Calculated properties

With DFT-r2SCAN, we obtain for a (100)-oriented Y₂ScIn₂ surface (P4/mbm) (film 11.7 angstroms in thickness) an E_vac − E_F of 3.34 eV.

Calculations on a (11-20)-oriented HfZrN surface (P3m1) (film 11.3 angstroms in thickness) with DFT-PBEsol yield a density of electronic states g(E) within roughly 0.2 eV on either side of the Fermi level of 0.761 states/eV per atom.

When undoped PdSe2 (distorted pyrite-type orthorhombic, Pbca) is measured, the band gap is 0.4 eV. Calculations on a Te atom occupying a Se lattice site (Te_{Se}) in PdSe₂ (P2₁/c) (3.12% Te substitution) with r2SCAN+rVV10 yield a computed width of the largest electronic gap close to E_F of 0.411 eV and a computed gap between the highest occupied and lowest unoccupied levels of 0.411 eV.

With DFT-r2SCAN, we obtain for a C atom occupying a N lattice site (C_{N}) in HfZrN₂ (P-6m2) (12.5% C substitution) a cell length a of 3.177 Å, a cell length c of 5.471 Å, an average of the 6 shortest interatomic distances from the doping site of 2.276 Å and an atomic volume change ΔΩ/Ω_0 of 1.026 %.

Calculations on Ba₂SeTe (R-3m) with DFT-PBEsol yield an average volume per atom of 38.3 Å³/atom.

Calculations on TiFeAl₂ (F-43m) with MACE-MPA-0+D3(BJ) (machine-learned potential) yield an average volume per atom of 13.3 Å³/atom.

With r2SCAN+SOC, we obtain for a Cd atom occupying a Ga lattice site (Cd_{Ga}) in BaMnGa₂Ge (P2/m) (substitution level 1/12) a substitutional energy of 0.46 eV.

Calculations on a (010)-oriented Hf₂Mo₃Si₄ surface (P2₁/c) (film 13.4 angstroms in thickness) with DFT-r2SCAN yield a density of electronic states g(E) within roughly 0.2 eV on either side of the Fermi level of 0.509 states/eV per atom.